DFT results

## ordered AlSe0.5S0.5 (#160)
PET-OMAD-S (machine-learned potential) results
ΔE_f: -0.52 eV/atom

## HgIn2Se4 (P-42m)
r2SCAN results
ΔE_f: -0.59 eV/atom

## CaPbC4N4S4 (C2)
SevenNet-l3i5 (machine-learned potential) results
ΔE_f: -0.22 eV/atom

## Pd2ZrP2 (#164)
LAK results
ΔE_f: -0.80 eV/atom

## Cu2RhMo (#123)
HSE06 results
remark: doubtful: it relaxed to a cell whose proportions differ from the given one's by over 8%
ΔE_f: 0.31 eV/atom

## NiCuPt10 (#44)
HSE06 results
remark: doubtful
ΔE_f: -0.07 eV/atom

## Cu6TiIr (#123)
PET-MAD-S 1.6 (machine-learned potential) results
ΔE_f: 0.04 eV/atom

## Na3Ag3SbAs (R3m)
PET-OMat-S+D3(BJ) (machine-learned potential) results
ΔE_f: -0.23 eV/atom

## La2SrTe2F4 (#139)
BLYP results
ΔE_f: -3.22 eV/atom

## Ag2Li2SeTe (#187)
PET-OMAD-S (machine-learned potential) results
ΔE_f: -0.48 eV/atom

## NaK3C4N4 (#42)
r2SCAN results
ΔE_f: -0.38 eV/atom

## Sc2HgSeTe3 (#1)
LDA results
remark: doubtful: it includes the strain energy of another functional's geometry
ΔE_f: -0.72 eV/atom

## Ti3FeIrGa3 (P-6)
PBEsol results
ΔE_f: -0.58 eV/atom

## Ga3CuAs2Se2 (#115)
r2SCAN results
ΔE_f: -0.51 eV/atom

## CuNiRhTa (#119)
r2SCAN+rVV10 results
ΔE_f: -0.36 eV/atom

## NaLi2S9 (Imm2)
MACE-MPA-0 (machine-learned potential) results
remark: doubtful: it relaxed to a cell whose proportions differ from the given one's by over 8%
ΔE_f: -0.38 eV/atom

## Ta2P3 (#187)
MACE-MPA-0 (machine-learned potential) results
ΔE_f: -0.68 eV/atom

## Ba4GeP (#123)
PBEsol results
ΔE_f: -0.68 eV/atom

## AgAu4Zr (#12)
HSE06 results
remark: doubtful: it includes the strain energy of another functional's geometry
ΔE_f: -0.31 eV/atom

## In2PBi (R3m)
r2SCAN results
ΔE_f: -0.13 eV/atom

## CdSnGeZnO4 (#6)
r2SCAN results
ΔE_f: -1.27 eV/atom

## Y2BaSi6 (#166)
PET-OMat-S (machine-learned potential) results
ΔE_f: -0.39 eV/atom

## CuSnTe2 (R-3m)
PBEsol results
ΔE_f: -0.12 eV/atom

## Ta2ZrNbGe2 (#107)
r2SCAN+SOC results
ΔE_f: -0.56 eV/atom

## MoWGe4 (Cmmm)
r2SCAN results
ΔE_f: 0.01 eV/atom

## Ti4AsN2S (#187)
optB88-vdW results
ΔE_f: -1.61 eV/atom

## ScGe2NbO8 (#119)
LDA results
ΔE_f: -2.62 eV/atom

## NbLuO4 (#216)
WC results
ΔE_f: -2.95 eV/atom

## W3Ge2Si4 (#21)
rev-vdW-DF2 results
remark: doubtful: it includes the strain energy of another functional's geometry
ΔE_f: -0.01 eV/atom

## Zn2Ni4La (#139)
PBEsol results
ΔE_f: -0.25 eV/atom

## SnCu2Ni2 (#107)
r2SCAN results
ΔE_f: 0.12 eV/atom

## Bi4Sb2S3 (#164)
LDA results
remark: doubtful: it includes the strain energy of another functional's geometry
ΔE_f: -0.17 eV/atom